Simulation summary

* amorphous Ga-Sn-O (Ga:Sn = 1:1): HSE06 (remark: a learned potential made the glass; not checked against measurements) mean electron effective mass 0.270 m_e
* amorphous indium magnesium zinc oxide with In:Mg:Zn = 3:1:2: r²SCAN (remark: a learned potential made the glass; not checked against measurements) mean electron effective mass 0.225 m_e, electronic dielectric constant 4.26, density 5.93 g/cm³